First-principles data

tetragonal Sc3AuGa2 (space group P4/mmm), (110)-oriented surface, 7.2 Å thick film
functional: SOGGA
remark: doubtful
density of states within about 0.2 eV of the Fermi level: 0.905 states/eV per atom

tetragonal MgHf4Zr5 (space group P4/mmm)
functional: SOGGA
density of states within about 0.2 eV of the Fermi level: 1.327 states/eV per atom